Task: estimate the DFT-PBE result for the (0001) surface of SiGe (R-3m) (12.9 Å film, hydrogen-capped).
Answer: γ (relative to bulk and molecular H2) 0.280 J m-2